DFT results

compound & system & theory & remark & infrared intensity I_⊥ (per cell, field perpendicular to the surface plane) [km/mol] \\
\hline
Si(100)-(2×1), with one NH2 and one H on each dimer, and every NH2 on the same side of the row & band of the symmetric N-H stretch of NH2 bonded to Si (4 modes per cell) at the reacting site before the step N-H* + MoO2Cl2 → N-MoO2Cl* + HCl, 1.2 nm² cell & PBEsol & not checked against measurements & 16 \\